{"compound": "Zr2Pd3Te10", "space_group": "P-1", "system": "Vac_Te^× defect (site 1 of 5), 30-atom supercell", "method": "r2SCAN-L", "remark": "doubtful: the average over energy may be far from the value at the Fermi level itself, and can even change the other way", "average DOS within approximately ±0.4 eV of the Fermi level [states/eV per atom]": 0.476}
{"compound": "(001) CoNi2 surface", "space_group": "Immm", "system": "11.0 Å thick film", "method": "DFT (r2SCAN)", "vacuum work function [eV]": 4.6}
{"compound": "HfZrSi2", "space_group": "Amm2", "method": "DFT (PBEsol)", "average DOS within approximately ±0.4 eV of the Fermi level [states/eV per atom]": 0.317}
{"compound": "(100) ZrIrCu surface", "space_group": "Cmcm", "system": "8.4 Å thick film", "method": "r2SCAN+SOC", "vacuum work function [eV]": 4.4}